Simulation summary

Compound & Symmetry & Case & Method & Remark & Magnetic moment per atom [μB per atom] \\
\hline
Mn2Co4AlGe & P4/mmm & - & r2SCAN+rVV10 & - & 1.14 \\
AuCrNNi$_{2}$ & P4/mmm & - & DFT-r2SCAN & not the ground state & 0.69 \\
CoFePdPt & I$\bar{4}$m2 & - & SOGGA & - & 1.38 \\
trirutile O$_{6}$V$_{2}$W & - & +1.5% strain applied along the [100] axis & DFT-PBEsol & - & 0.38 \\
CaCo2As2 & I4/mmm & - & DFT-HSE06 & - & 0.36 \\
Mn6FeInO2 & Fm-3m & - & MVS & - & 2.60 \\
Ba$_{6}$N$_{6}$ORe$_{2}$ & R$\bar{3}$ & (0001) in-plane biaxial strain of +1.6% & DFT-r2SCAN & - & 0.05 \\
Cu2FeAlO4 & P312 & - & DFT-HSE06 & - & 0.62 \\